Calculated properties

## GeSc2S2Te2 (No. 119)
PET-OMAD-S (machine-learned potential) results
cell volume per atom: 24.3 Å3/atom

## TiS (No. 187), +2% uniaxial deformation along [0001], cell otherwise fixed
DFT (PBEsol) results
lowest zone-center optical phonon frequency (negative if imaginary): 320.3 cm-1

## WO2, 2D form
DFT (PBE) results
theoretical lowest direct bandgap: 1.901 eV

## Co2Au2In3Al3 (Pm)
MACE-MPA-0 (machine-learned potential) results
lowest zone-center optical phonon frequency (negative if imaginary): 43.03 cm-1

## NiNb2O6 (No. 2)
vdW-DF-C09 results
largest on-site spin moment: 1.501 Bohr magnetons

## hawleyite (CdS)
DFT (PBE) results
Hill-averaged shear modulus GH: 17.77 GPa
Young's modulus (Voigt–Reuss–Hill average): 48.04 GPa
energy relative to wurtzite: 1.19 meV per atom
Poisson's ratio (Voigt–Reuss–Hill average): 0.352
longitudinal sound velocity vl (polycrystalline): 4.100 km/s
experiment: CdS (P63mc): Young's modulus 42 GPa; CdS (hexagonal, P63mc): shear modulus 15 GPa (293 K, polycrystal average from single-crystal data), Poisson's ratio 0.38 (293 K, polycrystal average from single-crystal data); CdS (hexagonal, point group 6mm, P63mc): longitudinal speed of sound 4500 m/s (single crystal, extensional mode)

## Ta2NbVC3 (R3m), at 5 GPa
DFT (PBEsol) results
relative volume change: -1.764 %

## Ba2LaNbS6 (No. 12)
WC results
CBM effective mass: 0.43 m₀